First-principles data

Crystal, Space group, Case, Functional, Remark, Result
BaCu4As2, Cmmm, at 5 gigapascals, PBEsol, without LO-TO splitting, top zone-centre optical mode 272 cm-1
CaAg2, Imma, -, HSE06, -, DOS near E_F (about ±0.2 eV) 0.325 states/eV per atom